Calculated properties

Task: estimate the r²SCAN result for the molecular N2 interstitial defect in amorphous GaZnO (Ga/Zn = 2/1) (at a site beside a void where it rests at charge 0 as an N2 molecule, with N bonded to no metal, and N bonded to Zn at 2.20 Å, Fermi level at the conduction band minimum, against N2 gas) (remark: a learned potential made the glass; not checked against measurements; without dispersion; one site in one model).
Answer: formation energy (charge 0) 0.95 eV